Computed values

crystal & symmetry & functional & result & expt. \\
\hline
tetragonal Cl$_4$K$_2$Mg & #139 & r2SCAN+rVV10 & ρ 2.18 g/cm^3; energy above the convex hull of competing phases 14 meV atom⁻¹; cohesive energy (E$_{coh}$) 3.55 eV per atom & - \\
orthorhombic AlB$_4$V & #47 & r2SCAN & ρ 4.15 g/cm^3; cohesive energy (E$_{coh}$) 5.89 eV per atom; DOS at the Fermi level 0.196 per eV per atom & - \\
NbPt3 & Pmmn & PBE & ρ 17.67 g/cm^3; energy above the convex hull of competing phases -81 meV atom⁻¹; cohesive energy (E$_{coh}$) 6.57 eV per atom; DOS at the Fermi level 0.63 per eV per atom & - \\
tetragonal Hf$_2$Pt & #139 & r2SCAN & ρ 15.89 g/cm^3; cohesive energy (E$_{coh}$) 6.94 eV per atom; DOS at the Fermi level 0.465 per eV per atom & - \\
tetragonal CsFO$_2$Zr & #123 & r2SCAN & ρ 5.78 g/cm^3; cohesive energy (E$_{coh}$) 5.76 eV per atom & - \\
orthorhombic BaBr$_3$Li & #63 & r2SCAN & ρ 4.36 g/cm^3; energy above the convex hull of competing phases 24 meV atom⁻¹; cohesive energy (E$_{coh}$) 3.72 eV per atom & - \\
BiCoO3 & Cc & r2SCAN+U & ρ 8.61 g/cm^3; energy above the convex hull of competing phases 90 meV atom⁻¹ & - \\
orthorhombic In$_2$Se$_2$Te$_3$ & #36 & r2SCAN+rVV10 & ρ 5.63 g/cm^3; energy above the convex hull of competing phases 13 meV atom⁻¹; cohesive energy (E$_{coh}$) 3.01 eV per atom & - \\
CaHfRh4Si4 & P4/mmm & r2SCAN & ρ 7.83 g/cm^3; energy above the convex hull of competing phases 25 meV atom⁻¹; cohesive energy (E$_{coh}$) 5.89 eV per atom; DOS at the Fermi level 0.21 per eV per atom & - \\
rhombohedral Al3BeHfSc & R-3m, No. 166 & r2SCAN & ρ 5.29 g/cm^3; energy above the convex hull of competing phases 31 meV atom⁻¹; cohesive energy (E$_{coh}$) 4.59 eV per atom; DOS at the Fermi level 0.64 per eV per atom & - \\
monoclinic As$_2$Ba$_3$O$_2$Zn$_2$ & #12 & r2SCAN & ρ 5.97 g/cm^3; energy above the convex hull of competing phases 48 meV atom⁻¹; cohesive energy (E$_{coh}$) 3.94 eV per atom & - \\
orthorhombic CuK$_3$Si$_4$ & #40 & r2SCAN & ρ 2.06 g/cm^3; energy above the convex hull of competing phases 37 meV atom⁻¹; cohesive energy (E$_{coh}$) 3.22 eV per atom & - \\
tetragonal LaNRu & #131 & r2SCAN & ρ 7.78 g/cm^3; energy above the convex hull of competing phases 175 meV atom⁻¹ & - \\
orthorhombic N$_3$Rb & #71 & r2SCAN+rVV10 & ρ 2.50 g/cm^3; cohesive energy (E$_{coh}$) 4.00 eV per atom & N3Rb (tetragonal F5_2, I4/mcm): density = 2.787 g/cm³ \\
B2 ZrRu & Pm-3m & r2SCAN & ρ 9.22 g/cm^3; energy above the convex hull of competing phases -224 meV atom⁻¹; DOS at the Fermi level 0.24 per eV per atom & - \\
rhombohedral CsF$_6$Ta & #148 & r2SCAN & ρ 4.89 g/cm^3; energy above the convex hull of competing phases -64 meV atom⁻¹; cohesive energy (E$_{coh}$) 5.28 eV per atom & - \\
monoclinic AlF$_6$LiNa$_2$ & #14 & r2SCAN+rVV10 & ρ 3.16 g/cm^3; energy above the convex hull of competing phases -5 meV atom⁻¹; cohesive energy (E$_{coh}$) 4.77 eV per atom & - \\
monoclinic Cl$_6$GaSb & #14 & r2SCAN+rVV10 & ρ 2.95 g/cm^3; energy above the convex hull of competing phases 5 meV atom⁻¹; cohesive energy (E$_{coh}$) 2.95 eV per atom & - \\
tetragonal NaO$_4$Re & #88 & r2SCAN & ρ 5.49 g/cm^3; energy above the convex hull of competing phases -191 meV atom⁻¹; cohesive energy (E$_{coh}$) 5.31 eV per atom & density = 5.39 g/cm³ (298 K) \\
NaBF4 & I41/a & r2SCAN & ρ 2.85 g/cm^3; cohesive energy (E$_{coh}$) 4.96 eV per atom & NaBF4 (Cmcm): density = 2.47 g/cm³ (293.15 K) \\
trigonal AgAl$_7$Cd & #164 & PBEsol & ρ 4.50 g/cm^3; DOS at the Fermi level 0.38 per eV per atom & - \\
AgBiF4 & R-3m & r2SCAN & ρ 6.99 g/cm^3; cohesive energy (E$_{coh}$) 3.53 eV per atom & - \\
rhombohedral Ag$_2$I$_6$Ir & #148 & r2SCAN+rVV10 & ρ 6.78 g/cm^3; energy above the convex hull of competing phases 19 meV atom⁻¹; cohesive energy (E$_{coh}$) 2.71 eV per atom; DOS at the Fermi level 1.11 per eV per atom & - \\
Li2CaGe & Fm-3m & r2SCAN & ρ 2.94 g/cm^3; energy above the convex hull of competing phases 29 meV atom⁻¹; cohesive energy (E$_{coh}$) 2.77 eV per atom & - \\